Computed values

## ZrGeO4 [P2/c]
r²SCAN results
density: 6.08 g/cm³
energy above competing phases: 61 meV/atom
cohesive energy: 6.23 eV/atom